Computed values

r²SCAN gives O_C-O_C in 4H-carborundum (space group P6_3mc, #186) (4H polytype, charge -1, C1 symmetry, atom: the defect's O with the longer distance to its nearest Si, with 3 Si as neighbours) a single-atom (Einstein) wavenumber (stiffest axis, with all other atoms held) of 643 cm-1, a single-atom (Einstein) wavenumber (middle axis, with all other atoms held) of 508 cm-1 and a single-atom (Einstein) wavenumber (softest axis, with all other atoms held) of 387 cm-1. harmonic transition-state theory on RPBE//rev-vdW-DF2 predicts that SiH2Cl2* dissociating into SiH2Cl* and Cl* on Ru/Si-terminated RuSi (CsCl type) (110) precovered with 16.5 Ru per square nanometre (simulation cell of 0.97 nm² in the surface plane) (remark: the program warned about an electronic state; an adsorbed state may be short-lived; it may split as it lands; the surface itself rearranges; a lower path, on which other bonds change too, may exist; the path may rise further; only an estimate, as no saddle converged; the reactant is unbound in this method, so this means little) has a log10 of the forward rate constant in s⁻¹ (200 °C) of 13.0, a log10 of the forward rate constant in s⁻¹ (300 °C) of 13.1 and a log10 of the forward rate constant in s⁻¹ (400 °C) of 13.1. HSE06 on r2SCAN geometries predicts that an H atom (of a hydroxyl; nearest O at 0.973 and 1.92 Å; its O has In at 2.10 Å (which has 6 O), In at 2.20 Å (5 O), In at 2.32 Å (6 O)) at interstitial H (charge +1; as a hydroxyl; nearest metals Zn at 2.3 Å, In at 2.5 Å, In at 2.5 Å, In at 2.7 Å and In at 2.8 Å) in amorphous In-Zn oxide (In:Zn = 1:3) (remark: such values missed their lab check, which had only other elements; a learned potential made the glass) has a quadrupole coupling C_Q of ²H of 0.272 MHz and a field-gradient asymmetry η of 0.08. PBEsol on r2SCAN geometries gives the Ga_i defect in MoP (molybdenum monophosphide) (space group P-6m2, #187) (remark: not checked against measurements) a solution energy (against bulk Ga) of 5.49 eV. r²SCAN gives Ge_Al-La_Al in sapphire (aluminium oxide) (charge +1, atom: O with 2 Al at 1.85 to 1.90 Å, 1 Ge at 1.93 Å and 1 La at 2.53 Å, 1.9 Å from the defect) a Bader charge of O (ground state) of -1.52 e and a change in the Bader charge of O (from the perfect crystal) of 0.16 e. ωB97X-D3(BJ) predicts that the silylation channel of the gas-phase ReCl5 + SiHCl3 reaction leading to Re(SiCl3)Cl4 + HCl has a H-Cl distance (new bond in the second product) of 1.28 Å and a H-Cl Mayer bond order (new bond in the second product) of 0.99. ωB97X-D3(BJ) gives the reactant complex of the gas-phase protolysis ScCp3 + CH3OH → Sc(CH3O)Cp2 + CpH (singlet state) a Sc-C distance (bond that the reaction breaks) of 2.45 Å, a Sc-C Mayer bond order (bond that the reaction breaks) of 0.77, a H-O distance (bond that the reaction breaks) of 1.00 Å, a H-O Mayer bond order (bond that the reaction breaks) of 0.80, a Sc-O distance (bond that the reaction forms) of 2.20 Å and a Sc-O Mayer bond order (bond that the reaction forms) of 0.39. harmonic transition-state theory on optB88-vdW//rev-vdW-DF2 predicts that the reaction Al(CH3CH(CH2)CH3)(dmap)* → Al(CH3CH(CH2)CH3)* + dmap* on Al-terminated Ni2Al3(10-11) (dmap: 1-dimethylamino-2-propoxide) (remark: the same calculation in rev-vdW-DF2 missed its lab check on barriers; DFT didn't follow the whole path) has a log10 of the forward rate constant in s⁻¹ (200 °C) of 3.5, a log10 of the forward rate constant in s⁻¹ (300 °C) of 5.1, a log10 of the forward rate constant in s⁻¹ (400 °C) of 6.2 and a log10 of the backward rate constant in s⁻¹ (300 °C, per site at unit coverages) of 3.9. GGA-PBEsol predicts that perovskite-type CaTiO3 in which sodium replaces 4 of the calcium atoms and tantalum replaces 4 of the titanium atoms in 8 formula units (P1, one SQS, σij = 0, pseudocubic frame with a ≤ b ≤ c) (remark: the same calculation in r2SCAN+rVV10 missed its lab check; the perovskite cell's tilts and polarity may come from its cation order; the cell is polar, so this may be a frozen ferroelectric's response) has a soft-mode frequency along a of 76 cm-1, a soft-mode frequency along b of 56 cm-1, a soft-mode frequency along c of 94 cm-1, a soft-mode share of the ionic permittivity along a of 0.24, a soft-mode share of the ionic permittivity along b of 0.34 and a soft-mode share of the ionic permittivity along c of 0.23. HSE06//r2SCAN+rVV10 predicts that the removal of one surface atom as WO2Br2(g) on HBr/m-WO3(001) at a coverage of 1.8 HBr per nm², starting from the clean surface (lateral cell area of 1.08 nm²) (remark: not checked against measurements; an upper bound) has a removal energy (at the easiest site found, with any ligands taken from the surface) of 2.81 eV. r²SCAN gives a Si dangling bond (backed by three Si) near the interface of HfSiO4 on Si(001) (0.6 Å into the Si from interface 1, the upper (001) face of Si against HfSiO4, total charge 0, reaction: Si• + H2 → Si-H + H) (remark: one path at one site in one model; the same calculation in HSE06 missed its lab check) a reaction energy from separated reactants to separated products of 1.24 eV. r2SCAN+rVV10//rev-vdW-DF2 gives Al(C2H5)2(dmap) adsorbed on Al/Cu-terminated η2-CuAl(001) (axes b < c < a) (dmap: 1-dimethylamino-2-propoxide) (remark: the same calculation in rev-vdW-DF2 missed its lab check) an adsorption energy (negative if bound) of -2.37 eV and a formation energy (against Al(s), CH4(g), H2O(g), NH3(g) and H2(g)) of 4.20 eV.